{"formula": "Al2O3/cation-terminated In0.5Ga0.5As(001)", "case": "In atom (bonded to 3 As at 2.57 to 2.58 Å; 3.1 Å from the defect's centre; 3.7 Å into the In0.5Ga0.5As from the interface) at an As vacancy (charge +1; 1.9 Å into the In0.5Ga0.5As from the interface) in a stack", "xc": "PBEsol ΔSCF on HSE06 geometries", "remark": "atoms' shifts narrowly missed their lab check; one small model of the interface; the alloy is an ordered stand-in", "ΔE_B(In 3d), final-state component, referred to the average line inside the In0.5Ga0.5As in the defect-free structure [eV]": -0.01}